GGA-PBE predicts that a neutral Ta vacancy (VTa) (site 1 of 2) in NaLiTa2O6 (R3, no. 146) (40-atom supercell, referenced to the pure elements) (remark: doubtful: the run may have ended in a false, metastable or unconverged electronic or spin state) has a defect formation enthalpy ΔH_f of 17.79 eV. GGA-PBEsol gives a neutral interstitial Li atom (Li_i) in SnSi4C5 (R3m, no. 160) (30-atom supercell, referenced to the pure elements) (remark: doubtful: it includes the strain energy of another functional's geometry) a defect formation enthalpy ΔH_f of 1.96 eV. PET-OMat-S (machine-learned potential) gives a neutral Sc vacancy (VSc) in ScInAl2N4 (P2/m, no. 10) (32-atom supercell, referenced to the pure elements) a defect formation enthalpy ΔH_f of 7.55 eV. SCAN predicts that a neutral Ge vacancy (site 1 of 2) in hexagonal FeGe (P6/mmm) (36-atom cell, Ge-rich) (remark: doubtful: it includes the strain energy of another functional's geometry) has a defect formation enthalpy ΔH_f of 2.07 eV. GGA-PBE predicts that a neutral La vacancy (VLa) in LaNiBN (P4/nmm, no. 129) (32-atom supercell, referenced to the pure elements) has a defect formation enthalpy ΔH_f of 3.69 eV. PBE+D3(BJ) predicts that a neutral O vacancy (VO) (site 3 of 4) in Sn2GeSiO8 (Cmm2, no. 35) (24-atom supercell, referenced to the pure elements) (remark: doubtful: it includes the strain energy of another functional's geometry) has a defect formation enthalpy ΔH_f of 3.97 eV. PET-OMat-S (machine-learned potential) predicts that a neutral B vacancy (VB) (next to 3 N and 1 P) in B2NP (R3m, no. 160) (28-atom supercell, referenced to the pure elements) has a defect formation enthalpy ΔH_f of 1.17 eV. PET-OMat-S (machine-learned potential) predicts that a neutral Sn antisite on the Si site (SnSi) in Sn3SiGe4 (Cm, no. 8) (32-atom supercell, referenced to the pure elements) has a defect formation enthalpy ΔH_f of 0.01 eV. PBE+D3(BJ) predicts that a neutral Te-on-S antisite (site 5 of 5) in Mo4Te3S5 (P1) (24-atom cell, from the pure elements) has a defect formation enthalpy ΔH_f of 1.15 eV. MACE-MPA-0 (machine-learned potential) gives a neutral Si vacancy (VSi) (site 2 of 4) in Si2CGe (P3m1, no. 156) (32-atom supercell, referenced to the pure elements) a defect formation enthalpy ΔH_f of 0.03 eV. r²SCAN gives a neutral Mg vacancy (site 3 of 3) in Mg5ZnO6 (Cmmm) (24-atom cell, from the pure elements) a defect formation enthalpy ΔH_f of 8.40 eV. GGA-PBEsol gives a neutral Si vacancy (VSi) (site 1 of 5) in Ti8Si7Ge (C2/m, no. 12) (32-atom supercell, referenced to the pure elements) a defect formation enthalpy ΔH_f of 2.25 eV. GGA-PBE predicts that a neutral W antisite on the Mo site (WMo) in WMoSe4 (P-6m2, no. 187) (24-atom supercell, referenced to the pure elements) (remark: doubtful: it includes the strain energy of another functional's geometry) has a defect formation enthalpy ΔH_f of 0.35 eV. GGA-PBE gives a neutral Al vacancy (site 4 of 4) in Co3Al8 (C2/m) (33-atom cell, Co-rich) (remark: doubtful: it includes the strain energy of another functional's geometry) a defect formation enthalpy ΔH_f of -0.38 eV. SevenNet-l3i5+D3(BJ) (machine-learned potential) gives a neutral O vacancy (next to 4 Mg and 2 Zn) in Mg2CdZnO4 (P4/mmm) (32-atom cell, from the pure elements) a defect formation enthalpy ΔH_f of 5.77 eV. GGA-PBEsol gives a neutral Pt antisite on the Si site (PtSi) in PtPdSi (I-4m2, no. 119) ((001) biaxial strain ε = +3%, 24-atom cell, relative to the pure elements) a defect formation enthalpy ΔH_f of 3.16 eV.